First-principles data

ωB97M-V//r2SCAN+rVV10 predicts that the etch step *Ga + *OH + HCl(g) + H2O(g) → *Ga-Cl + H2O(g) + H2O(g) (HCl turning OH into H2O, with H2O as the proton's relay, with its Cl going to Ga) on amorphous InGaZnO₄ with an OH coverage of 6.9 nm⁻² (1.16 nm² surface cell) (remark: not checked against measurements; one patch of a glass that a learned potential made; the surface is metastable, as it has a lower form) has a combined adsorption energy of the two reactant molecules before reaction (negative = exothermic) of -0.96 eV, a ΔE (separated reactants → separated products) of -0.78 eV, a reaction energy ΔE = E(separated products) − E(separated reactants), best site found of -0.82 eV, an energy of reaction from the isolated reactants to the adsorbed products, without desorption of -1.82 eV and an energy to desorb both gaseous products of 1.04 eV.

PBEsol on HSE06 geometries gives B on Ge's site next to interstitial H in zinc-blende SiGe in F-43m (an ordered alloy, charge -1, spin 1/2, about C3v symmetry, nucleus: H with 1 B at 1.32 Å and 1 Si at 1.75 Å, part of the defect, 1.75 Å from the atom with the most spin) (remark: this charge is never the stable one; probably depends on the cell's size) a ¹H isotropic hyperfine coupling constant of -7.49 MHz, a ¹H dipolar hyperfine coupling T (A∥ = a_iso + 2T) of 9.07 MHz and a net unpaired spin inside the atomic Voronoi polyhedron of 0.050 electrons.

PBEsol on r2SCAN geometries gives substitutional Mo solute on the Ru site at a coherent (101̄2) twin boundary in Ru in P6₃/mmc (remark: not checked against measurements) a segregation energy at the smaller site in the fault plane (negative = bound) of 0.024 eV and a minimum segregation energy among sites near the fault, negative if attractive of -0.287 eV.

ωB97M-V//ωB97X-D3(BJ) predicts that the gas-phase dissociation GeF4(NCMe)⁻ (in loosely held pieces) → GeF3(NCMe) + F⁻ (NCMe: acetonitrile) (remark: not checked against measurements) has a 0 K dissociation energy of 3.58 eV.

transition-state theory on ωB97M-V//r2SCAN+rVV10 predicts that MoOF4 adsorbed on amorphous SiO2 with 4.1 OH per nm² (1.45 nm² cell, gas at 10 Pa) (remark: not checked against measurements; one patch of a glass that a learned potential made; the slab has a lower form) has a common logarithm of the fraction of sites occupied by the intact molecule at equilibrium at 250 °C, disregarding reactions of -4.2.

HSE06 gives Y on Si's site in diamond cubic Si in Fd-3m (net spin 0 μB at charge +1 and 1 μB at charge 0) (remark: such barriers missed their lab check, and real ones can be far lower) a classical h⁺ capture barrier (CCD curve crossing, q_initial = 0) of 0.00 eV and an activation barrier for capture of a hole at charge 0, Marcus model of 0.00 eV.

r2SCAN+rVV10 predicts that the etch step *Hf + *OH + HBr(g) → *Hf-Br + H2O(g) (HBr turning OH into H2O; once the site has reacted with 1 HBr) on pristine amorphous HfO₂ surface (1.19 nm² surface cell) (remark: not checked against measurements; one patch of a glass that a learned potential made; the barrier may be largely the molecule's release from another site) has an activation energy from the adsorbed state of 1.45 eV, a TS energy relative to separated reactants of 0.74 eV and a reverse activation barrier relative to the adsorbed products of 0.73 eV.

PBEsol ΔSCF on r2SCAN+rVV10 geometries gives a C atom (bonded to 3 H and C) of intact adsorbed acetic acid on clean RuAl(110) slab (1.00 nm⁻² coverage) (remark: not checked against measurements) a C 1s binding energy shift with respect to C bound to 3 H and another C in gaseous AcOH (adsorbate-free surface's work function added) of -1.70 eV.

rev-vdW-DF2 gives the dissociation of adsorbed CH₃CNHC into adsorbed CH₃CNC and H on Rh(111) (remark: not checked against measurements) a reaction energy relative to isolated adsorbed species, without coadsorbate interactions of 0.09 eV.

ωB97X-D3(BJ) gives the transition state of the gas-phase oxidative addition CoCp(CO) + HCl → CoHCpCl(CO) (along the triplet reaction coordinate) a length of the Cl-H bond being cleaved of 1.82 Å, a Mayer bond order of the scissile chlorine–hydrogen bond of 0.22, a forming Co–Cl bond length of 2.27 Å, a MBO(Co···Cl) for the bond being formed of 0.79, a forming Co–H bond length of 1.49 Å and a MBO(Co···H) for the bond being formed of 0.62.

LAK on r2SCAN geometries gives a Zn atom (neighbours O at 1.96, 2.01 and 2.06 Å; nearest metal Zn at 2.63 Å; 1.77 Å from the defect) with the most spin in its sphere at an O vacancy (charge +1; the missing O was bonded to 3 Zn; nearest metals Zn at 1.7 Å, Zn at 1.8 Å, Zn at 2.1 Å, Zn at 2.9 Å and Zn at 3.2 Å) in amorphous In-Zn oxide (In:Zn = 1:2) (remark: not checked against measurements; a learned potential made the glass; it may ionize in a larger cell; the isotropic part lacks core polarization; this form is never the stable one in HSE06) an isotropic ⁶⁷Zn hyperfine coupling constant of 287 MHz, a principal ⁶⁷Zn HFCC (smallest in magnitude) of 275 MHz, an intermediate-magnitude ⁶⁷Zn A-tensor principal component of 278 MHz and a zinc-67 principal hyperfine parameter A of largest magnitude of 308 MHz.

RPBE on r2SCAN+rVV10 geometries gives a shorted capacitor of polar (Pca21) Hf0.5Zr0.5O2 (001) between W(110) electrodes (8 cation planes thick, ordered alloy, bcc W strained to fit the film, single domain, polarization counted from cubic fluorite, with Si in place of all the outermost cations at its top interface, polarized away from the top interface) (remark: not checked against measurements; an interface reacted) a top-interface n-type SBH change from its stoichiometric value of 0.07 eV.

HSE06-D3(BJ)//r2SCAN+rVV10 gives the reaction O-H* + (O)2AlCl* → (O)3Al* + HCl (later ligand exchange; following O-H* + AlCl3 → O-AlCl2* + HCl and then O-H* + O-AlCl2* → (O)2AlCl* + HCl; the grafted Al is bonded to two O and one OH of the surface) on α-Al₂O₃(0001), hydroxylated, 15.3 bridging OH groups/nm² (1.37 nm² surface cell) (remark: not checked against measurements) a ΔE_rxn (separated products) of 2.08 eV.

r2SCAN+rVV10 gives a C atom (in CH3; bonded to 3 H, and to 3 Mo of the surface) of reacted GaMe3 (split into C2H6Ga (on O) and CH3 (on Mo)) on Mo(110) with half a monolayer of O adsorbed at three-fold hollows in a (2×1) pattern (0.89 nm⁻² coverage) (remark: other products may be lower) a shortest C–H bond length of 1.10 Å, a largest bonded C–H distance of 1.11 Å, a shortest C–Mo_surf bond distance of 2.28 Å, a longest C–Mo bond length to the surface of 2.66 Å and a height above the topmost non-hydrogen atom of the adsorbate-free surface of 0.7 Å.

PBEsol ΔSCF on r2SCAN geometries gives substitutional B on the Ga site (BGa) in zinc blende GaAs (charge 0, atom: As with 1 B at 2.17 Å and 3 Ga at 2.49 Å, 2.2 Å from the defect) (remark: such values missed their lab check; one k-point can split like atoms by about 0.3 eV) a change in arsenic 3d binding energy from its perfect-crystal value of 0.21 eV.